Computed values

According to transition-state theory on HSE06-D3(BJ)//r²SCAN+rVV10, the etch step (*Ge)3Ge(CH3) + H2O(g) → (*Ge)2Ge(CH3)(OH) + *GeH (H2O breaking the Ge-Ge back bond) on hydrogen-terminated germanium (111) with one Ge-H bond per top-layer atom (1.25 nm² slab model) (remark: r2SCAN+rVV10 missed its lab check on barriers) has a log10 of the rate of crossing the barrier in s⁻¹ (from the gas at 1 Torr, per free site, 25 °C) of -33.6, a log10 of the rate of crossing the barrier in s⁻¹ (from the gas at 1 Torr, per free site, 250 °C) of -18.5, a log10 of the rate of crossing the barrier in s⁻¹ (from the gas at 1 Torr, per free site, 600 °C) of -10.3 and a log10 of the rate constant of crossing the barrier in s⁻¹ (from the adsorbed state, 25 °C) of -27.8.